Simulation summary

r2SCAN predicts that Mn2Ni5Sn (Pbam) has a Vzz at the Mn nucleus of -1.46 ×10²¹ V/m², a Mn quadrupolar asymmetry parameter ηQ of 0.17, a magnitude of the Mn quadrupole coupling constant of 11.7 MHz, a highest NQR transition frequency for Mn of 3.49 MHz, a Vzz at the Sn nucleus of -1.69 ×10²¹ V/m² and a Sn quadrupolar asymmetry parameter ηQ of 0.32.